Computed values

Task: estimate the ωB97X-D3(BJ) result for gaseous NbCl4(NHtBu)⁻ (doublet, anion of: (tert-butylamido)tetrachloroniobium).
Answer: ∠(Cl–Nb–N)_max 112 °